Computed values

BiNS$_2$Cl$_6$ (space group Immm) by rev-vdW-DF2 → formation energy per atom -0.40 eV per atom
PbFe2F6 (space group P-31m) by r2SCAN+rVV10 (remark: doubtful: it includes the strain energy of another functional's geometry) → formation energy per atom -2.41 eV per atom
ordered Cd$_{0.6}$Hg$_{0.4}$Se$_{0.8}$Te$_{0.2}$ (space group R3m) by HSE06 → formation energy per atom -0.55 eV per atom
Zr5Bi (space group Cmmm) by BEEF-vdW (remark: doubtful: it includes the strain energy of another functional's geometry) → formation energy per atom -0.11 eV per atom
Sc$_4$CoNi$_3$Ga$_8$ (space group Cm) by PBEsol → formation energy per atom -0.67 eV per atom
NiAg$_6$ (space group R-3m) by RPA@r2SCAN → formation energy per atom 0.12 eV per atom
NaAlSTe (space group I2$_1$2$_1$2$_1$) by HSE06 (remark: doubtful: it includes the strain energy of another functional's geometry) → formation energy per atom -1.05 eV per atom
ordered In$_{0.5}$Ga$_{0.5}$P$_{0.25}$Sb$_{0.75}$ (space group R-3m) by LDA → formation energy per atom 0.00 eV per atom
Co$_2$Rh$_5$Pt (space group I4/mmm) by MS-PBEl (remark: doubtful: it includes the strain energy of another functional's geometry) → formation energy per atom -0.02 eV per atom
V$_5$CN$_4$ (space group R-3m) by LDA → formation energy per atom -1.24 eV per atom
W2Pt2S6TeSe (space group Cm) by PBEsol → formation energy per atom -0.39 eV per atom
ordered Ga$_{0.5}$Al$_{0.5}$N (space group P6$_3$mc) by LDA (remark: doubtful: it includes the strain energy of another functional's geometry) → formation energy per atom -1.18 eV per atom
MnPt4Cu3 (space group Pmmm) by HSE06 → formation energy per atom -0.38 eV per atom
KLaZr$_2$O$_6$ (space group P4/mmm) by revTPSS → formation energy per atom -3.22 eV per atom
NbO$_2$ (space group Fm-3m) by MACE-MPA-0 (machine-learned potential) → formation energy per atom -2.42 eV per atom [measured: NbO2 (I41/a): formation enthalpy = -799.3 kJ/mol (298 K)]
TiPd$_3$SiGe (space group P-6m2) by mBEEF (remark: doubtful: it includes the strain energy of another functional's geometry) → formation energy per atom -0.49 eV per atom
BaSbAs2 (space group C2/m) by SG4 → formation energy per atom -0.61 eV per atom
NaInO2 (space group R-3m) by SevenNet-l3i5 (machine-learned potential) → formation energy per atom -1.65 eV per atom
Hf$_2$FeN (space group R-3m) by LDA (remark: doubtful: it includes the strain energy of another functional's geometry) → formation energy per atom -1.09 eV per atom
Pd$_5$Sn (space group C2/m) by WC (remark: doubtful: it includes the strain energy of another functional's geometry) → formation energy per atom -0.37 eV per atom
ScPTe (space group P4/nmm) by PBEsol → formation energy per atom -1.04 eV per atom
TaAl$_2$C$_2$ (space group P6$_3$/mmc) by PET-OMat-S (machine-learned potential) → formation energy per atom -0.16 eV per atom
Ba2SrCdTe4 (space group Imma), Imma order with 62% unlike pairs by PET-OMat-S (machine-learned potential) → formation energy per atom -1.33 eV per atom
Fe3Pt (space group P2/m) by PBEsol → formation energy per atom -0.02 eV per atom